Simulation summary

wurtzite Al$_{0.67}$Sc$_{0.33}$N with 4.17% Ca on the cation sublattice and 4.17% O on the anion sublattice, fully relaxed, single Al$_{30}$Sc$_{16}$Ca$_{2}$N$_{46}$O$_{2}$ SQS; HSE06 on r2SCAN+rVV10 geometries (remark: this method missed its lab check); theoretical band gap (counting any defect levels): 4.09 eV
cleavage of the ZrOI–I bond in gas-phase ZrOI$_{2}$; B2GP-PLYP-D3(BJ)//ωB97X-D3(BJ) (remark: not checked against measurements); bond dissociation energy at 0 K: 3.76 eV
bilayer of MoSSe (Se-Mo-S from the bottom) on MoSSe (S-Mo-Se from the bottom) sliding from AbA BcB to AbA CaC stacking, atomic planes listed from the bottom, A/B/C for anions and a/b/c for cations; HSE06-D3(BJ) on r2SCAN+rVV10 geometries (remark: not checked against measurements); change in the electrostatic potential step (vacuum above minus below): 69.5 mV; switchable 2D polarization (half the magnitude of the change in the vertical dipole per area): 0.308 pC/m
amorphous SiO$_{2}$ carrying 2.1 O-bound trimethylsilyl groups and 2.1 OH on each square nanometer, etch step (*O)3Si(OH) + HF(g) → (*O)2SiF(OH) + *OH (HF breaking the Si-O back bond), reaction site: Si, initial bonds to O: 1.60, 1.61, 1.62 and 1.65 Å, bond broken: 1.60 Å, cell area: 1.45 nm²; transition-state theory on HSE06-D3(BJ)//r2SCAN+rVV10 with a CCSD(T) cluster correction (remark: r2SCAN+rVV10 missed its lab check on barriers; one patch of a glass that a learned potential made; one site of one small amorphous model); log10 of the rate of crossing the barrier in s⁻¹ (from the gas at 1 Torr, per free site, 25 °C): -18.4; log10 of the rate of crossing the barrier in s⁻¹ (from the gas at 1 Torr, per free site, 250 °C): -9.6; log10 of the rate of crossing the barrier in s⁻¹ (from the gas at 1 Torr, per free site, 600 °C): -5.0; log10 of the rate constant of crossing the barrier in s⁻¹ (from the adsorbed state, 25 °C): -13.7; log10 of the rate constant of crossing the barrier in s⁻¹ (from the adsorbed state, 250 °C): -2.6; log10 of the rate constant of crossing the barrier in s⁻¹ (from the adsorbed state, 600 °C): 3.3
pristine (0001) facet of Ru, ordered monolayer of the carboxylic acid C9H18O2 (R-COOH → RCOO* + ½ H2, R = octyl), 1-molecule cell, 5.29 molecules/nm²; r2SCAN+rVV10 on rev-vdW-DF2 geometries (remark: not checked against measurements); reaction energy per molecule (from the uncoated surface and the gas, negative if favourable): -2.03 eV; work function of the uncoated surface: 5.17 eV
Al$_{3}$Sc (scandium trialuminide) (space group No. 221), free-standing (111) slab, 0.47 nm thick,, 2 ML, T = 300 K, I ∥ [10-1]; PBEsol on rescaled r2SCAN geometries (remark: not checked against measurements); ballistic conductance per width: 5.17 G₀/nm; ballistic conductance per cross-sectional area: 0.852 ×10¹⁵ S/m²; ratio to the bulk's ballistic conductance per area: 1.48; ratio to the bulk's conductivity (at the same constant relaxation time): 0.730
Cl substituting for Si at the (111) twin boundary in MnP-type NiSi, 0.88 solute atoms per nm²; DFT (r2SCAN); shortest Cl-Ni distance: 2.25 Å; expansion normal to the boundary, relative to the clean one: 0.06 Å
gas-phase reaction ZrCl3(OCH2CF3) → ZrCl3 + OCH2CF3; a collision-limit estimate on CCSD(T)//PBE0-D3(BJ) (remark: not checked against measurements); log10 of an upper bound on the high-pressure rate constant in s⁻¹ (200 °C): -35.0; log10 of an upper bound on the high-pressure rate constant in s⁻¹ (300 °C): -25.5; log10 of an upper bound on the high-pressure rate constant in s⁻¹ (400 °C): -18.8
a-InGaZnO (In:Ga:Zn = 5:1:3), O atom (bonded to 3 In and 1 Zn; 3.51 Å from the defect) at interstitial H (charge -1; as a hydroxyl; nearest metals Zn at 2.4 Å, Zn at 2.5 Å, In at 2.5 Å, In at 2.9 Å and In at 3.3 Å); DFT (r2SCAN) (remark: not checked against measurements; a learned potential made the glass; it may ionize in a larger cell; metals trap two of the electrons, and in HSE06 such forms are almost never as stable as charge +1; includes a lasting rearrangement of the glass; without the cell's charged background, about 0.2 eV higher per unit of positive charge; with the core hole its sign may differ); initial-state O 1s binding-energy shift (relative to its element's mean in the defect-free film): 0.81 eV; initial-state O 1s binding-energy shift (relative to the same atom without the defect): 0.33 eV
VSi$_{2}$ (vanadium disilicide) (space group No. 180), migration of the H interstitial, over-barrier hopping only, along [001], where transport is fastest, 1 bar H$_{2}$ atmosphere, treated as an ideal dilute solution without compound formation; r2SCAN+rVV10 + harmonic transition-state theory on rescaled r2SCAN geometries and vibrations (remark: not checked against measurements); log10 of the permeability in atoms/(m s) (100 °C): 0.7; log10 of the permeability in atoms/(m s) (400 °C): 8.8; log10 of the permeability in atoms/(m s) (800 °C): 12.6
Zn/Si co-substituted wurtzite Al$_{0.67}$Sc$_{0.33}$N with cation-site fractions of 4.17% Zn and 4.17% Si, fully relaxed, single Al$_{28}$Sc$_{16}$Si$_{2}$Zn$_{2}$N$_{48}$ SQS; r2SCAN+rVV10; density: 3.507 g/cm³; effective polar phonon frequency (perpendicular to c): 605 cm-1; effective polar phonon frequency (along c): 488 cm-1
Dy-doped wurtzite GaN with Dy on 25% of cation sites, fully relaxed, single Ga$_{36}$Dy$_{12}$N$_{48}$ SQS; DFT (r2SCAN) (remark: not checked against measurements); longitudinal sound speed along c at open circuit: 6.24 km/s
the reaction SiF4* → SiF3* + F* on Si-terminated C49-TiSi2(021) (axes a < c < b); RPBE//rev-vdW-DF2 (remark: DFT didn't follow the whole path); activation barrier from the adsorbed reactant: 0.82 eV; energy of the transition state relative to the gas-phase reactant: 0.89 eV
F/Cu(111) at a coverage of 4.6 atoms/nm², recoil ejection of CuF from the surface, kick along the outward normal to the group CuF as a whole with ligands that it shared with its neighbours, which has 9 Cu-Cu and 2 F-Cu bonds to the surface and whose Cu lies 1.45 Å below the highest atom, 0.66 nm² cell at 0 K, one trajectory after a recoil of 5.387 eV; r2SCAN molecular dynamics (remark: may be off, as the trajectory didn't conserve energy well); gain in potential energy (at 15.4 fs): 0.64 eV; gain in potential energy (at 30.9 fs): 1.24 eV; gain in potential energy (at 50.48 fs): 2.28 eV; gain in potential energy (at 70.04 fs): 3.13 eV; gain in potential energy (at 92.92 fs): 3.76 eV; gain in potential energy (at 122.34 fs): 4.29 eV
interstitial H near the interface of SiO2 on Si(110), 0.0 Å into the Si from interface 2, bonded to 1 O at charge +1, bonded to 1 Si at charge -1; hybrid DFT (HSE06) (remark: one site in one model; one charge is only metastable; a charge may be bound only by the small cell; its depth differs with its charge; this method missed its lab check; includes rebonding); mass-weighted displacement ΔQ between the charge states (+1/0): 5.8 amu^½ Å
Al$_{2}$O$_{3}$ film on the GaN(0001) substrate, Al atom (bonded to 1 H at 1.80 Å and 5 O at 1.87 to 2.03 Å; bonded to the added H; 4.2 Å into the amorphous Al2O3 from the interface at the N face (000-1) of GaN) at interstitial H (charge -1; 5.0 Å into the amorphous Al2O3 from the interface at the N face (000-1) of GaN) in a stack; HSE06 ΔSCF (remark: atoms' shifts narrowly missed their lab check; one small model of the interface; the glass has partly ordered; the frozen core made Al's shifts 12% off in test molecules); core-level Al 2p binding-energy shift (relative to the mean line inside the amorphous Al2O3 without the defect): -0.25 eV
a-InGaZnO$_{4}$ (low density, 4.75 g/cc), O atom (neighbours Ga at 1.87 Å (which has 4 O), In at 2.09 Å (5 O), In at 2.21 Å (5 O), In at 2.54 Å (4 O); 2.4 Å from the defect) at an O vacancy (charge 0; the missing O was bonded to 2 In and 1 Ga; nearest metals Ga at 1.9 Å, In at 1.9 Å, In at 2.4 Å, Zn at 3.3 Å and Zn at 3.4 Å); r2SCAN with half a core hole (remark: such values missed their lab check; a learned potential made the glass; the structure isn't a minimum in HSE06); shift of the onset of the O K-edge absorption (relative to the same atom without the defect): -0.23 eV; shift of the centroid of the O K-edge absorption (relative to the same atom without the defect): -0.38 eV
tetragonal (P42/nmc) HfO2 with Sr on 3.12% of the cation sites and compensating vacancies on 1.56% of the O sites, clamped to the polar phase's (001) plane at -3% biaxial strain, in its own lowest orientation, one quasi-random Hf31SrO63 cell; DFT (LDA) (remark: the same calculation in r2SCAN+rVV10 missed its lab check; the tetragonal cell is distorted, and is tetragonal only on average); energy relative to the polar Pca21 film: 12.2 meV per formula unit
Ta_Zr in free-standing monolayer 1T-ZrSe$_{2}$; r2SCAN+rVV10 (remark: such values missed their lab check); transition level above valence band (-1/-2): 1.18 eV; transition level below conduction band (-1/-2): -0.34 eV; transition level relative to the vacuum level (-1/-2): -4.81 eV
β-Si$_{3}$N$_{4}$(0001) with 6.0 NH$_{2}$/nm² and 6.0 NH/nm², band of the antisymmetric C-H stretch of CH3 bonded to C (4 modes per cell) at the reacting site after the step N-H* + Hf(MeCp)2Me(OMe) → N-Hf(MeCp)2(OMe)* + CH4, A$_{cell}$ = 1.5 nm²; rev-vdW-DF2 (remark: not checked against measurements; the product may have lower forms); infrared intensity (per cell, field normal to the surface): 10 km/mol
β-gallia, Ni$_\text{Ga}$, charge -1, spin 1, on the Ga site with 6 O at a mean 2.00 Å, about Cs symmetry, nucleus: Ni with 6 O at 2.01 to 2.14 Å, part of the defect and with the most spin; PBEsol on HSE06 geometries (remark: transition-metal guests' couplings missed their lab check; much of the isotropic part may be the PAW potential's error; the orbital term is left out, and may be large); isotropic ⁶¹Ni hyperfine coupling a: 58.6 MHz
bare TiN(100) slab, 1-hexene adsorbed, slab cell with a surface area of 1.16 nm²; r2SCAN+rVV10 (remark: crowded by its periodic images); shortest distance from the molecule's C to the surface's Ti: 2.77 Å; net Bader charge of the adsorbed molecule: -0.10 e
Si(001) 2×1 surface without co-adsorbates, reaction Br* + H* → HBr(g) (recombinative desorption) at facing atoms of two dimer rows (Ge-Br and Ge-H), lateral cell area of 2.36 nm²; HSE06-D3(BJ)//r2SCAN+rVV10 (remark: not checked against measurements; a bare dimer is flat rather than buckled in some state; a state with two lone dangling bonds may have a lower, spin-polarized form); reaction energy (to the separated products): 1.94 eV
gaseous CoF2, name: cobalt difluoride; PBE0-D3(BJ)//ωB97X-D3(BJ) (remark: not checked against measurements); vertical ionization energy: 11.25 eV; adiabatic ionization energy: 11.02 eV; vertical electron affinity: 1.80 eV; adiabatic electron affinity: 1.83 eV; anion vertical detachment energy: 1.97 eV